Computed values

## RuCp adsorbed on Ru(10-11)
rev-vdW-DF2 results
net Bader charge of the adsorbate: 0.10 e
ΔΦ upon adsorption (1 adsorbate per 0.93 nm²): -0.79 eV
highest adsorbate normal-mode frequency (harmonic approximation): 3162 1/cm

## FeSi-type RuSi, F(Si)
r²SCAN with HSE06 band edges results
remark: an unsure finite-size correction; spin-orbit coupling matters here, and is left out; may be too deep; a charge may not be stable; this method missed its lab check
(-1/0) charge transition level above the VBM: 0.46 eV
(-1/0) charge transition level below the CBM: 0.28 eV

## Si(100)-(2×1), with one OH and one H on each dimer, and every OH on the same side of the row, then modified (OH replaced by F: 3.4 per nm²), recoil ejection of F from the surface, kick along the outward normal to the F atom, which has 1 F-Si bond to the surface and is outermost, 1.18 nm² cell at 0 K
PBEsol on r²SCAN geometries results
remark: the same calculation in r2SCAN missed its lab check on differences between elements' cohesive energies
unrelaxed binding energy of F (cost of removal as a neutral atom, all atoms fixed): 6.17 eV

## Ga-site-doped GaN (P63mc, [Ge]/([Ge]+[Ga]) = 6.25%, N_Ge = 2.7×10²¹ cm⁻³), regularly spaced neutral dopants, constrained to the pristine r2SCAN cell, no SO coupling
LAK on r²SCAN geometries results
remark: the same calculation in HSE06 missed its lab check
theoretical change in the gap between the host-like VBM and CBM on doping: -0.202 eV

## the transition state of the gas-phase abstraction SiH2Cl2 + O → SiHCl2 + OH, triplet path
ωB97X-D3(BJ) results
abs(ν_imag): 648 1/cm
sum of Hirshfeld charges on the atoms of the first reactant: 0.10 e
net spin population on the first reactant fragment: 0.38

## scission of surface-bound CCHCC into surface-bound CCHC and a carbon adatom on Rh(211)
harmonic transition-state theory on rev-vdW-DF2 results
remark: this method missed its lab check on barriers
log10 of the rate constant of the forward reaction in s⁻¹ at 200 °C: 3.8
log10 of the rate constant of the forward reaction in s⁻¹ at 300 °C: 5.4
log10 of the rate constant of the forward reaction in s⁻¹ at 400 °C: 6.6
log10 of the reverse rate constant in s⁻¹ at 300 °C, per site at unit coverages: 0.2

## Al3Sc [#221], Ar trapped at a vacancy of Sc, Ar adjacent to 12 Al
r²SCAN results
energy quantum of the softest of the three localised argon vibrations with the host held fixed: 26 meV
second-lowest of the three local vibrational mode energies of Ar (host atoms fixed): 26 meV
highest of the three localised-mode energies of argon (frozen host): 26 meV

## a-In–Ga–Zn–O with cation ratio In:Ga:Zn = 3:1:2, O atom (bonded to 2 In and 2 Zn; 2.78 Å from the defect) at an O vacancy holding one H (charge -1; as H on metal; the missing O was bonded to 2 In and 2 Zn; nearest metals In at 1.3 Å, In at 1.7 Å, In at 2.8 Å, Zn at 3.8 Å and Ga at 3.8 Å)
r²SCAN results
remark: such values missed their lab check; a learned potential made the glass; metals trap two of the electrons, and in HSE06 such forms are almost never as stable as charge +1
oxygen-17 quadrupolar coupling C_Q: 0.78 MHz
asymmetry parameter η of the electric field gradient tensor: 0.79

## gas-phase dissociative electron attachment e⁻ + RuCp(CO)2 → Ru(CO)2 + Cp⁻
B2GP-PLYP-D3(BJ)//ωB97X-D3(BJ) results
remark: not checked against measurements
thermochemical threshold E_th(0 K): 2.33 eV

## gas-phase dissociative electron attachment e⁻ + Ru(allyl)(CO)2 → Ru(CO)2⁻ + allyl
PBE0-D3(BJ)//ωB97X-D3(BJ) results
remark: not checked against measurements
thermochemical threshold E_th(0 K): 1.77 eV

## MgO, Hf(Mg), N_defect = 1e20 cm^-3, charge state +2, free-carrier scattering omitted
HSE06 (partly with r²SCAN force constants) + T-matrix and Boltzmann transport results
remark: the same calculation in r2SCAN missed its lab check on dopants that give free carriers
κ_L (300 K, defect mass perturbation only): 42.5 W/m·K

## clean monoclinic ZrO2(-111), ordered monolayer of the alcohol C18H38O (R-OH → RO* + H*, R = octadecyl, H* on a surface anion), 4.51 molecules per square nanometre, with 2 in the computational cell
r²SCAN+rVV10 on rev-vdW-DF2 geometries results
remark: not checked against measurements; protons moved, so the layer isn't quite the equation's product
energy of reaction per attached molecule starting from the unfunctionalised substrate and the gas (negative if downhill): -2.88 eV

## neutral Na atom interacting with a neutral La atom in vacuum, lowest-energy spin-unrestricted solution found
scalar-relativistic r²SCAN results
expectation value of S² at a separation of 1.8 Å: 2.06
expectation value of S² at a separation of 2 Å: 2.13
expectation value of S² at a separation of 2.2 Å: 2.20
expectation value of S² at a separation of 2.4 Å: 2.26
expectation value of S² at a separation of 2.6 Å: 2.25
expectation value of S² at a separation of 2.8 Å: 2.17

## gas-phase dissociation GeH2Et2⁺ → GeH2Et + C2H5⁺
ωB97M-V//ωB97X-D3(BJ) results
remark: not checked against measurements
ΔE_diss(0 K): 2.22 eV

## InGaZnO4 [#10], Au(Ga), ordered cation arrangement, net magnetization 1 μB (q = +1), 0 μB (q = 0)
HISS results
remark: such barriers missed their lab check, and real ones can be far lower
electron capture barrier E_b (classical, CCD, initial charge state q = +1): 0.94 eV
activation barrier for capture of an electron at charge +1, Marcus model: 0.97 eV
ΔE_b for hole capture, q = 0 (classical, from potential energy curves along the configuration coordinate): 0.00 eV
hole capture barrier from Marcus theory (initial charge state 0): 0.00 eV

## Nb(CH3)2Cl2 on the Si-terminated (10-12) surface of NbSi2
RPBE//rev-vdW-DF2 results
remark: the same calculation in rev-vdW-DF2 missed its lab check; the surface itself rearranges; some starts fell apart, so it may be short-lived
formation energy referenced to solid Nb and gas-phase CH4, HCl and H2: -0.11 eV